Computed values

RPBE//r²SCAN+rVV10 predicts that the reaction O-H* + O-Ti(OiPr)3* → (O)2Ti(OiPr)2* + iPrOH (later ligand exchange; following O-H* + Ti(OiPr)4 → O-Ti(OiPr)3* + iPrOH; the grafted Ti is bonded to one O and one OH of the surface) on amorphous InGaZnO₄ surface bearing 6.9 OH groups per nm² (1.16 nm² cell) (remark: not checked against measurements; one patch of a glass that a learned potential made) has a reaction energy (to the separated products) of -0.35 eV, a reaction energy (to the adsorbed products, before desorption) of -0.01 eV and a desorption energy of the gaseous product of -0.34 eV.